Calculated properties

With transition-state theory on optB88-vdW//r2SCAN+rVV10, we obtain for the reaction O-H* + Mo(NtBu)2(NMe2)2 → O-Mo(NtBu)2(NMe2)* + HNMe2 (Mo(NtBu)2(NMe2)2 = bis(tert-butylimido)bis(dimethylamido)molybdenum) at a full inhibitor layer of acetic acid (bound by AcOH + OH* → C2H3O2* + H2O; 3.4 per nm²), less one molecule per cell, on a-SiO<sub>2</sub> (4.1 OH/nm²) (1.45 nm² slab cell, gas phase at 10 Pa) (remark: not checked against measurements; an unconfirmed saddle; one patch of a glass that a learned potential made; the slab has a lower form; with estimated vibrations) a Arrhenius activation energy of the reaction from the adsorbed state (250 °C) of 0.02 eV, a log10 of the rate constant of the reaction from the adsorbed state in s⁻¹ (250 °C) of 12.3, a log10 of the reverse rate constant in s⁻¹ (250 °C) of 11.0 and a log10 of the reaction probability per collision (250 °C) of 0.0.

Calculations on CH3CH adsorbed on Si-terminated MnP-type RhSi(011) (axes b < a < c) with RPBE//rev-vdW-DF2 (remark: the same calculation in rev-vdW-DF2 missed its lab check) yield a formation energy (against CH4(g) and H2(g)) of 2.11 eV.

With DD-r2SCAN, we obtain for B<sub>i</sub> in diamond cubic Si (μ<sub>tot</sub>(q = +1) = 0 μB, μ<sub>tot</sub>(q = 0) = 1 μB) (remark: one charge is never the lowest (negative U); the carrier changes its orbital on the way; from an extrapolated curve; such barriers missed their lab check, and real ones can be far lower) a classical capture barrier from the configuration-coordinate curves (electron capture at charge +1) of 0.12 eV, a Marcus capture barrier (electron capture at charge +1) of 0.07 eV and a Marcus capture barrier (hole capture at charge 0) of 0.02 eV.

With scalar-relativistic r2SCAN, we obtain for an isolated neutral Te–Lu atom pair (lowest state found, V(r)/(Z_1Z_2e²/4πε_0r)) (remark: not checked against measurements) a screening function (0.9 Å apart) of 0.00747, a screening function (1 Å apart) of 0.00531, a screening function (1.1 Å apart) of 0.00382, a screening function (1.2 Å apart) of 0.00276, a screening function (1.3 Å apart) of 0.00200 and a screening function (1.4 Å apart) of 0.00143.

Calculations on an O atom (bonded to 2 In, 1 Ga and 1 Zn; 3.27 Å from the defect) at interstitial H (charge +1; as a hydroxyl; nearest metals Ga at 2.6 Å, In at 2.6 Å, In at 2.6 Å, In at 3.0 Å and Zn at 3.2 Å) in amorphous InGaZnO_x (In/Ga/Zn molar ratio 3/1/1) with DFT-r2SCAN (remark: not checked against measurements; a learned potential made the glass; without the cell's charged background, about 0.2 eV higher per unit of positive charge; with the core hole its sign may differ) yield an initial-state O 1s binding-energy shift (relative to its element's mean in the defect-free film) of 0.49 eV and an initial-state O 1s binding-energy shift (relative to the same atom without the defect) of 0.03 eV.

Calculations on bis(cyclopentadienyl)ruthenium adsorbed on clean Cu(111) surface (0.88 nm² of surface per supercell) with r2SCAN+rVV10 yield a change in the cell's dipole moment on adsorption (positive if its positive end points outward) of 0.49 e Å, a change in work function on adsorption of -1.00 eV, a zero-point correction to the adsorption energy of 0.00 eV and a harmonic entropy of adsorption (250 °C, 1 bar) of -151 J/(mol K).

With B2GP-PLYP-D3(BJ)//ωB97X-D3(BJ), we obtain for the gas-phase dissociative electron attachment e⁻ + GeMe3(SiMe3) → GeMe3⁻ + SiMe3 (remark: not checked against measurements) a thermochemical threshold energy at 0 K of 2.12 eV.

Calculations on an isolated slab with 6 metal-atom layers built from bulk ferroelectric Pca21 ZrO<sub>2</sub> in the (001) orientation ([001] polar axis, fluorine replacing oxygen 2 for 1, 1 O replaced per 27 Å² on each face, face polarity from the unrelaxed cut) with HSE06 on r2SCAN+rVV10 geometries (remark: not checked against measurements; the film left that phase as it relaxed, and what it became depends on the search; rough, as the bare film leaves this phase) yield an energy change from the bare film (per O replaced by 2 F, taking up HF and giving off H2O, negative if favorable) of -2.930 eV.